- MgAg2SiS4 (I-42m), neutral Ag-on-Mg antisite, 32-atom cell, from the pure elements: HSE06 (remark: doubtful: it includes the strain energy of another functional's geometry) E_form 3.55 eV